First-principles data

Calculations on an O atom (bonded to 1 In, 1 Ga and 1 Zn at 1.89 to 2.12 Å) in amorphous InGaZnO4 (defect-free, quenched sample 1) with r2SCAN with semicore states (remark: such values missed their lab check; a learned potential made the glass) yield a ¹⁷O quadrupolar coupling constant C_Q of -3.05 MHz.
With ωB97M-V/SMD//B3LYP-D4 with no outer waters, we obtain for the water-solvated cation C3H8NO2⁺ (singlet, protonated at amine N and carboxyl O; ligand, in any protonation state: β-alaninate) an orbital energy of the HOMO of -11.017 eV, a LUMO energy (may be a diffuse state) of 0.898 eV, a solvation energy from a continuum solvent model of -309.4 kJ/mol and a dipole moment about the center of mass of 8.75 D.
With r2SCAN+rVV10, we obtain for a single Co atom on free-standing graphene with a single C vacancy (biaxial tension, 4%) (remark: this method missed its lab check) a depth of the deepest binding site below the free-atom energy (positive if bound) of 7.80 eV, an ETS − E_free atom for penetration through the sheet of -6.24 eV, an E_f at the lowest-energy site (μ_Co = bulk Co) of -2.91 eV, a transition-state energy of through-layer migration, bulk cobalt as reference of -1.35 eV, a ΔE at the most stable site, relative to an adatom on the defect-free sheet of -6.65 eV and an energy change from an adatom on the pristine sheet to the transition state for crossing the sheet of -5.08 eV.
Calculations on the V_Ti–S complex in orthorhombic titanium disilicide (TiSi2) (Fddd) (S next to 4 Ti and 6 Si, one Si atom moved from its own site to a site of Ti) with DFT (r2SCAN) yield a smallest ħω of the three localized S modes in a rigid host lattice of 27 meV, a S LVM energy (middle of 3 modes, fixed host) of 28 meV and a vibrational quantum hν of S in a rigid host (stiffest of three modes) of 35 meV.
Calculations on an O vacancy decorated with H and F near the interface of amorphous Al2O3 on amorphous InGaZnO4 (2.0 Å into the amorphous Al2O3 from interface 1) with hybrid DFT (HSE06) (remark: one site in one model; a lower structure may be missing; not checked against measurements) yield a reaction energy of passivation referenced to H2 and F2 molecules (exothermic < 0), Fermi level at amorphous InGaZnO4 mid-gap of -5.08 eV and a passivation reaction energy (negative if exothermic) from HF (Fermi level at mid-gap of amorphous InGaZnO4) of -2.18 eV.
With PBE0-D3(BJ), we obtain for the gas-phase reaction Hf(OiPr)4 → Hf(OH)(OiPr)3 + propene (remark: not checked against measurements) a HTS − H_reactants at 298 K, single step of 261.9 kJ/mol and a one-step entropy change on activation at 298 K and 1 bar of 8 J/(mol K).
Calculations on the band of the wag of BH2 bonded to two Ge (one mode per cell) at the reacting site after the step B2H6(g) → BH3* + BH3(g) (at the two atoms of one dimer (bare Ge and bare Ge)) on otherwise H-covered Si(001)-2×1, with its top layer of Ge (2.4 nm² cell) with DFT (PBEsol) (remark: the product may have lower forms) yield a harmonic normal-mode frequency of 712 1/cm.
Calculations on amorphous indium zinc oxide (In:Zn = 1:5 in atomic ratio) with interstitial oxygen (at a site where it rests at charge 0 as a peroxide ion, with O bonded to Zn at 2.05 Å, In at 2.39 Å, and O bonded to Zn at 2.03 Å, Zn at 2.22 Å) with DD-PBE0 (remark: a learned potential made the glass; not checked against measurements, and a related check on crystals missed; a single hole may be bound too weakly; one site in one model) yield an effective two-electron correlation energy (U_eff) of -1.08 eV.
Calculations on w-Al0.67Sc0.33N with 4.17% P on the anion sublattice (stress-free, one quasi-random Al32Sc16P2N46 cell, single domain) with DFT-LDA (remark: not checked against measurements) yield a C11 of 298 GPa, a C12 of 154 GPa, a C13 of 126 GPa, a C33 of 217 GPa and a C44 of 92 GPa.
Calculations on a freestanding (101)-oriented tetragonal Hf0.5Zr0.5O2 (P42/nmc) thin film with a thickness of 5 cation layers (indexed on a 3.6 × 3.6 × 5.2 Å cell, Hf and Zr in alternate planes, with 2 × (O replaced by NH) on each face per 45 Å² cell) with r2SCAN+rVV10 (remark: not checked against measurements) yield a surface formation energy (mean of both faces, relative to the crystal and free NH3 and H2O at 0 K) of 2.2 J/m^2, a relative energy (references: monoclinic P21/c bulk, free NH3 and free H2O, 0 K) of 717.2 meV per cation, an energy of the parent bulk crystal relative to the bulk monoclinic (P21/c) phase of 94.9 meV per cation and a reaction energy relative to the bare film per O replaced by NH, with NH3 consumed and H2O released (negative if favorable) of 0.991 eV.
With harmonic transition-state theory on r2SCAN+rVV10//rev-vdW-DF2, we obtain for the surface reaction MoF5_ad → MoF4_ad + F_ad on Si-terminated MoSi2(112) (tetragonal phase) in the presence of 7.3 coadsorbed H per nm² (1.24 nm² cell) (remark: the same calculation in rev-vdW-DF2 missed its lab check on clean surfaces' barriers; the layer rearranges into a higher form than its reference, and a lower one may exist; no saddle, as the path falls straight to the products; may be too fast, as any rise to the separated fragments isn't counted; further bonds break past the saddle) a log10 γ (reaction probability per gas-phase collision with the surface, no blocking by the layer, 300 °C) of 0.0.
Calculations on a substitutional manganese atom in cubic silver (Ag) (Fm-3m) with DFT (r2SCAN) yield a defect relaxation volume (216-site supercell) of -1.3 Å³, a d_min(defect–Ag) of 2.89 Å, a net atomic charge of the Mn defect atom from Bader analysis of 0.82 e and a μ_Mn of the defect atom (local, > 0 if aligned with the cell moment) of 4.40 μB.
With ωB97M-V without VV10//ωB97X-D3(BJ), we obtain for gaseous AsH2(NCO) (name: (isocyanato)arsine) (remark: not checked against measurements) a static isotropic electronic polarizability α_iso of 8.02 Å³.
Calculations on gaseous Nb(NtBu)(OH)3⁻ (doublet, anion of: (tert-butylimido)trihydroxoniobium) with ωB97X-D3(BJ) yield a ZPE correction of 4.491 eV.
With transition-state theory on rev-vdW-DF2//r2SCAN+rVV10, we obtain for the reaction N-H* + MoO2Cl2 → N-MoO2Cl* + HCl at a full inhibitor layer of dichlorodimethylsilane (bound by SiMe2Cl2 + H* → SiC2H6Cl* + HCl; 2.6 per nm²) on a-Si3N4 with 4.3 NH2/nm² and 4.3 NH/nm² (1.16 nm² cell, gas at 10 Pa) (remark: not checked against measurements; its edge-sharing tetrahedra may be unusually reactive; one patch of a glass that a learned potential made; the slab has a lower form; with estimated vibrations) an Arrhenius parameter Ea for the rate constant from the adsorbed state at 400 °C of 1.23 eV, a log10 of the first-order rate constant for reaction of the adsorbed species, in s⁻¹, at 400 °C of 4.0, a log10(k_rev/s⁻¹) at 400 °C of 9.7 and a decadic logarithm of the reaction probability per incident molecule at 400 °C of -10.8.
With r2SCAN+rVV10, we obtain for MeSH adsorbed on TiN(111), with a full layer of O in the places of the next N (coverage 1.08 per nm², intact) (remark: an idealized termination) a shortest interfacial S-Ti bond, adsorbate S to substrate Ti of 2.68 Å, a maximum change in S–C bond length upon adsorption of -0.005 Å, a maximum change in S–H bond length upon adsorption of 0.004 Å and a maximum change in C–H bond length upon adsorption of -0.001 Å.
With r2SCAN+rVV10, we obtain for PH3 adsorbed on bare Cu(111) (coverage 1.14 per nm², intact) a slab deformation energy of 0.04 eV, a ΔE_def of the adsorbate of 0.04 eV, an interaction term of the adsorption energy, with adsorbate and surface in their deformed geometries of -1.05 eV, a nonlocal vdW term of the adsorption energy of -0.22 eV, a zero-point energy change upon adsorption (ΔZPE) of 0.07 eV and a largest harmonic wavenumber of the adsorbed species of 2414 1/cm.
Calculations on polar orthorhombic (Pca21) Hf0.5Zr0.5O2 with Al on 6.25% of the cation sites and compensating vacancies on 1.56% of the O sites ((111) film at -2% biaxial strain, one quasi-random Hf15Zr15Al2O63 cell) with r2SCAN+rVV10 (remark: the polar phase is strongly distorted) yield a mean Born dynamical charge of Al of 3.31 e, a mean Born dynamical charge of Hf of 5.20 e, a mean Born dynamical charge of Zr of 5.27 e and a mean Born dynamical charge of O of -2.60 e.
Calculations on the V_Al–H complex in tetragonal copper dialuminide (CuAl2) (I4/mcm) (H next to 2 Al) with DFT (r2SCAN) (remark: not checked against measurements) yield an interstitial H–vacancy binding energy without zero-point correction (positive = attractive) of 0.29 eV and a vacancy trapping energy of interstitial hydrogen with zero-point correction (positive when trapping is favorable) of 0.29 eV.
With B2GP-PLYP-D3(BJ)//ωB97X-D3(BJ), we obtain for the gas-phase dissociative electron attachment e⁻ + NCl2 → NCl + Cl⁻ (remark: not checked against measurements) a thermodynamic threshold (T = 0 K) of -1.68 eV.
With ωB97M-V//ωB97X-D3(BJ), we obtain for the gas-phase dissociative electron attachment e⁻ + CuCp(CNMe) → CuCp + CNMe⁻ (as loosely held pieces) (CNMe: methyl isocyanide) (remark: not checked against measurements; far from the other functionals) a thermodynamic threshold (T = 0 K) of 2.24 eV.
Calculations on dissociative electron capture by gaseous SbCl5 to give SbCl4⁻ and atomic chlorine with ωB97M-V//ωB97X-D3(BJ) (remark: not checked against measurements) yield a thermodynamic threshold (T = 0 K) of -2.08 eV.
With DFT (r2SCAN), we obtain for an In atom (neighbours O at 2.11, 2.14, 2.16, 2.20, 2.26 and 2.28 Å; nearest metal Zn at 2.90 Å; 5.02 Å from the defect) at an O vacancy (charge +1; the missing O was bonded to 1 In, 1 Ga and 1 Zn; nearest metals Zn at 1.7 Å, Ga at 1.9 Å, In at 2.7 Å, Zn at 3.3 Å and Zn at 3.3 Å) in amorphous InGaZnO_x (In/Ga/Zn molar ratio 5/1/6) (remark: not checked against measurements; a learned potential made the glass; it may ionize in a larger cell; this method's Ga and In couplings were 30 to 70% too small in two measured radicals; the isotropic part lacks core polarization; this form is never the stable one in HSE06) an isotropic hyperfine constant A_iso of ¹¹⁵In of 91.9 MHz, a principal hyperfine parameter Aii of ¹¹⁵In (smallest in magnitude) of 87.8 MHz, an intermediate-magnitude principal value of the ¹¹⁵In hyperfine tensor of 88.2 MHz and a ¹¹⁵In HFCC (largest-magnitude principal component) of 99.7 MHz.
Calculations on CH3Cl* on Si-terminated NiSi2(111) with detailed balance with unit sticking on optB88-vdW//rev-vdW-DF2 (remark: the same calculation in rev-vdW-DF2 missed its lab check on binding energies) yield a log10 of the rate constant for desorption in s⁻¹ at 200 °C of 11.5, a log10 of the rate constant for desorption in s⁻¹ at 300 °C of 11.9 and a log10 of the rate constant for desorption in s⁻¹ at 400 °C of 12.1.
Calculations on the reaction MoO2Cl2 → MoO2Cl* + Cl* at a full inhibitor layer of acetic acid (bound by AcOH → C2H3O2* + ½ H2; 7.4 per nm²) on bare W(110) surface (1.48 nm² cell, gas at 10 Pa) with transition-state theory on r2SCAN+rVV10 (remark: not checked against measurements; from a constrained structure, not a true saddle; the inhibitors move aside, over an unknown barrier; with estimated vibrations) yield a log10(k_rev/s⁻¹) at 400 °C of 9.8.
Calculations on C14 Al2Hf (r2SCAN structure) with r2SCAN with spin–orbit coupling yield an areal ballistic conductance for transport normal to the (0001) plane of 0.147 ×10¹⁵ S/m², an areal ballistic conductance for transport normal to the (10-10) plane of 0.155 ×10¹⁵ S/m², an areal ballistic conductance for transport normal to the (11-20) plane of 0.159 ×10¹⁵ S/m² and an areal ballistic conductance for transport normal to the (10-11) plane of 0.160 ×10¹⁵ S/m².
With HSE06 on r2SCAN+rVV10 geometries, we obtain for Zr-doped 180° (010) domain wall (Zr on the Hf site) in the polar orthorhombic Pca2_1 phase of HfO2 (with the tetragonal pattern kept and the polar layers in register, charge 0, defect at (0, 0, 0) of the non-polar parent's cell, one defect per 53 Å² of wall, wall moving with oxygen staying in its cation tetrahedron) (remark: not checked against measurements) a barrier to the wall stepping through the defect in the more favourable direction of 0.211 eV, an Eb (wall step through the defect, harder direction) of 0.229 eV, a largest overall uphill energy for the domain wall to get past the defect, easier of the two directions of 0.276 eV, an overall activation energy for the domain wall to cross the defect, harder direction of 0.277 eV and a total barrier to moving the same area of domain wall with no defect present of 0.254 eV.
Calculations on the Mo-terminated A15 Mo3Si(001) / 7 O atoms per nm² / Mo2Si-terminated A15 Mo3Si(001) junction (listed from the bottom up, close-packed rows parallel) with RPBE (remark: the same calculation in r2SCAN missed its lab check; an idealized interface) yield a work of separation for the easiest cleavage plane of 1.54 J/m^2.
With ωB97M-V/SMD//B3LYP-D4, we obtain for the transition state in the aqueous cleavage of the Hf-O bond of Hf(OH)3-OZr(OH)3 (a cluster model of doped or mixed HfO2) by acid hydrolysis with H3O⁺ (3 further explicit waters, etchant at 1 mol/L, hydrolysis; at this point: Hf-O breaks) a Hf-O Wiberg bond order (bond to the leaving group) of 0.06, a partial charge on the central Hf from IAO population analysis of 1.83 e and a partial charge on the leaving oxygen from intrinsic atomic orbital analysis of -0.83 e.
Calculations on a free-standing 0.41 nm thick (11-20) film of Ru (P63/mmc) (3 atomic layers, 300 K, current along [0001]) with PBEsol on rescaled r2SCAN geometries (remark: not checked against measurements; functionals differ widely on its moments) yield a ballistic conductance per unit width for a Fermi level shift of -0.2 eV of 6.35 G₀/nm, a ballistic conductance per unit width for a Fermi level shift of -0.1 eV of 6.71 G₀/nm, a ballistic conductance per unit width for a Fermi level shift of +0.1 eV of 7.36 G₀/nm and a ballistic conductance per unit width for a Fermi level shift of +0.2 eV of 8.95 G₀/nm.
With HSE06 at r2SCAN's lattice, we obtain for an oxygen interstitial complexed with a tin substitutional on hafnium in monoclinic hafnium oxide (P21/c) (charge +1, C1 symmetry, local vibrational mode: the only one, mainly a stretch of O-O) (remark: its lab check passed, but had no case like this) a mode frequency (harmonic) of 1065 1/cm.
With DFT (PBEsol), we obtain for cobalt solute at the Σ11[1-10](113) symmetrical tilt grain boundary in face-centered cubic rhodium (one solute atom per 0.84 nm²) (remark: only its sign in r2SCAN was checked against measurements) a Rice-Wang ΔW_sep per solute, no solute migration to a better surface site after cleavage (< 0 embrittling) of -0.03 eV.